Calculated properties

CuZrSiP (P4/nmm, No. 129), neutral P interstitial, supercell size: 32 atoms by GGA-PBEsol → density of electronic states g(E) within roughly 0.4 eV on either side of the Fermi level 0.316 states/eV per atom
SnSi₂Ge₃ (P3m1, No. 156), neutral Ge on the Si site (site 2 of 2), supercell size: 24 atoms by GGA-PBE → density of electronic states g(E) within roughly 0.4 eV on either side of the Fermi level 0.082 states/eV per atom
TiN (titanium nitride) (I4/mmm, No. 139), N-site Se, biaxial ε∥ = -0.75% on (001), doping level 1/16 by GGA-PBEsol → density of electronic states g(E) within roughly 0.4 eV on either side of the Fermi level 0.398 states/eV per atom
RuO₂ (ruthenium oxide) (P4₂/mnm, No. 136), Ru-site Bi, Bi doping level: 12.5% by rev-vdW-DF2 → density of electronic states g(E) within roughly 0.4 eV on either side of the Fermi level 0.642 states/eV per atom
RhAl5 (Amm2), neutral Rh-on-Al antisite (site 3 of 5), 36-atom cell by GGA-PBEsol → density of electronic states g(E) within roughly 0.4 eV on either side of the Fermi level 0.361 states/eV per atom
ordered Ta₀.₈Nb₀.₂C (R3̄m, No. 166), Ta-site W (site 1 of 2), W doping level: 8.33% by GGA-PBE → density of electronic states g(E) within roughly 0.4 eV on either side of the Fermi level 0.348 states/eV per atom
shandite-type Sn₂Ni₃S₂ (R3̄m, No. 166) by GGA-PBE (remark: doubtful) → density of electronic states g(E) within roughly 0.4 eV on either side of the Fermi level 0.488 states/eV per atom
ZrHfCN (P4/mmm, No. 123), neutral N interstitial, supercell size: 32 atoms by r²SCAN → density of electronic states g(E) within roughly 0.4 eV on either side of the Fermi level 0.214 states/eV per atom
zeta′-SnAu₅ by GGA-PBE → density of electronic states g(E) within roughly 0.4 eV on either side of the Fermi level 0.270 states/eV per atom
TaSiC₂ (P3m1, No. 156) by optB88-vdW → density of electronic states g(E) within roughly 0.4 eV on either side of the Fermi level 0.252 states/eV per atom
NbW2CN2 (P-6m2), neutral N vacancy, 24-atom cell by GGA-PBE → density of electronic states g(E) within roughly 0.4 eV on either side of the Fermi level 0.326 states/eV per atom
Co₂SiO₄ (I4₁/amd, No. 141), Si-site Ga, 1/4 substitution by GGA-PBE → density of electronic states g(E) within roughly 0.4 eV on either side of the Fermi level 0.628 states/eV per atom, spin polarization near EF -91.05 %, net μ_spin per cell 25 Bohr magnetons, maximum site-projected spin moment 2.566 Bohr magnetons